CHGNet 0.3.0 (machine-learned potential) gives TiFe5 (space group F-43m) (under 5 GPa pressure) a lowest q = 0 optical phonon frequency ν_opt (minus sign if imaginary) of -31.29 1/cm.